Q: What does RPBE on rescaled PBEsol geometries give for the non-close-packed step running along [112̄] on the (111) surface of NiSi₂ (structure fluorite, unreconstructed, step height 1 layer) (remark: not checked against measurements; not resolved from the numerical error)?
A: The step-step repulsion coefficient A (in an energy per length of A/w² for terraces of width w) is -226 meV Å.

Q: What does DFT-PBEsol give for the close-packed steps, alternately of type A and type B, between (0001) terraces of hexagonal Ti [No. 194] (not reconstructed, height of one monolayer) (remark: not checked against measurements; fitted to a few narrow terraces)?
A: The step-step repulsion coefficient A (in an energy per length of A/w² for terraces of width w) is 408 meV Å.